We ran DFT-LDA on MgZrRhCu (F$\bar{4}$3m) and found that its lowest optical phonon frequency at Γ (imaginary shown as negative) is 114.4 cm⁻¹.